KLi2As (Pmmn) by an optimally tuned hybrid (PBE-based, with a spin-orbit correction) => calculated energy difference ΔE$_{g}$ between the smallest direct and fundamental band gaps using the optimally tuned (OT) hybrid 0.00 eV
Ba3Sr4O7 (Immm) by an optimally tuned hybrid (PBE-based, with a spin-orbit correction) => calculated energy difference ΔE$_{g}$ between the smallest direct and fundamental band gaps using the optimally tuned (OT) hybrid 0.01 eV